Calculated properties

We ran r2SCAN+rVV10 on Sb4S5I2 (space group C2, No. 5) and found that its mass density is 4.63 g/cm3 and its cohesive energy is 2.99 eV/atom.

We ran r2SCAN on CdAgLa (space group P-6m2, No. 187) and found that its mass density is 7.79 g/cm3, its formation energy ΔEcp relative to the most competing phases is 0 meV per atom, its cohesive energy is 2.98 eV/atom and its D(EF) is 0.55 per eV per atom.

When Zn3Rh2Sc (space group P-3m1, No. 164) is calculated with r2SCAN, the mass density is 8.48 g/cm3, the formation energy ΔEcp relative to the most competing phases is 116 meV per atom, the cohesive energy is 3.74 eV/atom and the D(EF) is 0.47 per eV per atom.

We ran r2SCAN on SnPd2Li (space group Fm-3m, No. 225) and found that its mass density is 9.02 g/cm3, its formation energy ΔEcp relative to the most competing phases is -51 meV per atom, its cohesive energy is 3.90 eV/atom and its D(EF) is 0.37 per eV per atom.